DFT results

| Compound | System | Functional | Remark | Result |
|---|---|---|---|---|
| (101) surface of α-cristobalite SiO2 with a single-silanol density of 4.9 nm⁻² | etch step (*O)SiF3 + ClF3(g) → *OClF2 + SiF4(g) (ClF3 breaking the last Si-O back bond; once the site has reacted with 2 HF), simulation box with 1.63 nm² in-plane area | RPBE//r²SCAN+rVV10 | not checked against measurements | adsorption energy E_ads before reaction (negative = exothermic) 0.13 eV; ΔE (separated reactants → separated products) -0.14 eV; reaction energy from separated reactants to separated products at the most favorable site found -0.50 eV; energy of the adsorbed products relative to the separated reactants 0.18 eV |
| H-terminated Ge(111) (one H per surface Ge atom) | etch step (*Ge)GeH2(OH) + H2O(g) → *GeH + GeH2(OH)2(g) (H2O breaking the last Ge-Ge back bond), simulation box with 1.25 nm² in-plane area | HSE06-D3(BJ)//r²SCAN+rVV10 | not checked against measurements | adsorption energy E_ads before reaction (negative = exothermic) -0.30 eV; ΔE (separated reactants → separated products) 0.47 eV; energy of the adsorbed products relative to the separated reactants 0.21 eV; desorption energy of the gas-phase product 0.26 eV |